First-principles data

tetragonal Ag8CaIn4 (I4/mmm) by DFT-r2SCAN -> mean Bader charge (Ca) 1.45 e, mean Bader charge (Ag) -0.27 e, mean Bader charge (In) 0.18 e
GaSbI (C2/m) by r2SCAN+rVV10 -> energy above hull 98 meV/atom, cohesive energy 2.66 eV/atom, density 4.88 g/cm³, formation energy with spin-orbit coupling -0.227 eV/atom
Pd5HgAs (P4/mmm) by DFT-r2SCAN -> volume 16.3 Å³ per atom
cubic Cu2InMg (Fm-3m) by DFT-r2SCAN -> mean Bader charge (Mg) 1.59 e, mean Bader charge (Cu) -0.69 e, mean Bader charge (In) -0.21 e
cubic F6MgSi (Fm-3m) by r2SCAN+SOC -> r2SCAN gap with the coupling 8.55 eV
cubic AlCoFeTi (F-43m), 57Fe Mössbauer spectrum by DFT-r2SCAN -> isomer shift against α-iron (Fe) 0.03 mm/s, quadrupole splitting (Fe) 0.00 mm/s
Cs2Cu2GeBr6 (C2/m) by DFT-HSE06 -> theoretical band gap 2.03 eV
orthorhombic TeTi2 (Cmcm) by DFT-r2SCAN -> mean Bader basin volume (Ti) 13.8 Å³, mean Bader basin volume (Te) 27.0 Å³
monoclinic C9H5N3 (P21/c) by r2SCAN+rVV10 -> theoretical least direct gap 2.45 eV
cubic AcS (Fm-3m) by r2SCAN+rVV10 -> mean Bader basin volume (Ac) 26.5 Å³, mean Bader basin volume (S) 29.6 Å³
tetragonal CoDy2Ga8 (P4/mmm) by DFT-r2SCAN -> elastic constant (C11) 170 GPa, elastic constant (C12) 44.7 GPa, elastic constant (C13) 47.2 GPa, elastic constant (C33) 167 GPa, elastic constant (C44) 49.4 GPa, elastic constant (C66) 49.0 GPa
rhombohedral CrLu3Mg2S8 (R-3m) by DFT-r2SCAN -> theoretical least direct gap 2.00 eV
cubic Ag3F8Zr (Pm-3m) by DFT-r2SCAN -> unscreened plasma energy of free electrons 0.90 eV, lowest plasmon 0.81 eV, width of clear window above plasmon 2.13 eV, sunlight absorbed by an opaque piece 91 %, daylight through a 10 nm film 98 %, mean interband ε2 from 800 to 2500 nm 0.43
tetragonal AlBe4Np2Si3 (P-4m2) by DFT-r2SCAN -> states at the Fermi level 0.29 per eV per atom
tetragonal Mg2MnRh9 (P4/mmm) by DFT-r2SCAN -> nearest neighbours (Mn–Rh) 2.68 Å, nearest neighbours (Rh–Rh) 2.68 Å, nearest neighbours (Mg–Rh) 2.70 Å
orthorhombic Br5ClIn6 (Immm) by r2SCAN+rVV10 -> distance to the next valence band 0.48 eV